Task: estimate the r2SCAN+D3(BJ) result for ordered SrBa₀.₅Ca₀.₅MgPAs (space group Cm).
Answer: hole conductivity effective mass (directional harmonic mean) 0.592 mₑ, ω_max(Γ) of the simulation cell 338.9 1/cm and ΔE_mix vs. Cmc21 SrCaMgPAs and Cmc21 SrBaMgPAs 17.97 meV/atom

Task: estimate the WC result for LiScSSe (space group P3m1).
Answer: hole conductivity effective mass (directional harmonic mean) 0.401 mₑ

Task: estimate the r2SCAN result for ordered AlP₀.₅As₀.₅ (space group R-3m).
Answer: hole conductivity effective mass (directional harmonic mean) 0.200 mₑ

Task: estimate the PBEsol+D3(BJ) result for Na3AuO (space group Pm-3m).
Answer: hole conductivity effective mass (directional harmonic mean) 0.562 mₑ

Task: estimate the LAK result for Ba₂LuFeO₆ (space group Fm-3m) (remark: not the ground state; doubtful).
Answer: hole conductivity effective mass (directional harmonic mean) 1.708 mₑ

Task: estimate the r2SCAN result for LiZn₂AlSe₄ (space group I-42m).
Answer: hole conductivity effective mass (directional harmonic mean) 0.517 mₑ

Q: What does AM05 give for ordered SrS₀.₈Se₀.₂ (space group C2/m)?
A: The hole conductivity effective mass (directional harmonic mean) is 0.493 mₑ.

Task: estimate the LDA result for SnZn3Se2Te2 (space group Amm2).
Answer: hole conductivity effective mass (directional harmonic mean) 0.452 mₑ, Hill shear modulus 21.83 GPa, VRH-averaged elastic modulus E 57.20 GPa, Poisson's ratio (Voigt–Reuss–Hill average) 0.310 and polycrystalline longitudinal sound velocity 3.698 km/s